First-principles data

At the r2SCAN level, ZnAt2 [I-42d] shows a volume per atom of 41.8 Å³/atom.
According to PBEsol, Rb2PdF5 [P4/mmm] (external pressure of 2.5 GPa) has a volume per atom of 17.4 Å³/atom.
At the HSE06 level, Ga2MoWO8F2 [P-4m2] (uniaxially strained by +0.8% along [100]) shows a volume per atom of 13.2 Å³/atom.
According to BEEF-vdW, HgGeSb2 [R-3m] has a volume per atom of 27.2 Å³/atom.